{"compound": "KB2TaO6", "space_group": "R-3, No. 148", "method": "GGA-PBEsol", "VRH shear modulus G [GPa]": 33.84, "Hill-averaged Young's modulus [GPa]": 83.63, "elastic stiffness constant C11 [GPa]": 199.7, "elastic stiffness constant C12 [GPa]": 17.45, "elastic stiffness constant C13 [GPa]": 30.68}
{"compound": "BaLaZn2Sn2", "space_group": "P-3m1, No. 164", "method": "PET-OMat-S (machine-learned potential)", "VRH shear modulus G [GPa]": 27.25, "Hill-averaged Young's modulus [GPa]": 67.16, "elastic stiffness constant C11 [GPa]": 93.87, "elastic stiffness constant C12 [GPa]": 16.53, "elastic stiffness constant C13 [GPa]": 28.97, "elastic stiffness constant C33 [GPa]": 50.03}
{"compound": "Hg2Zn3Se2Te3", "space_group": "R3m, No. 160", "method": "GGA-PBEsol", "VRH shear modulus G [GPa]": 18.55, "Hill-averaged Young's modulus [GPa]": 49.51, "elastic stiffness constant C11 [GPa]": 76.96, "elastic stiffness constant C12 [GPa]": 36.01, "elastic stiffness constant C13 [GPa]": 33.04, "elastic stiffness constant C33 [GPa]": 91.62}
{"compound": "CaYSn2", "space_group": "P4/mmm, No. 123", "method": "HSEsol", "VRH shear modulus G [GPa]": 27.67, "Hill-averaged Young's modulus [GPa]": 71.22, "elastic stiffness constant C11 [GPa]": 78.97, "elastic stiffness constant C12 [GPa]": 39.02, "elastic stiffness constant C13 [GPa]": 39.07, "elastic stiffness constant C33 [GPa]": 116.8}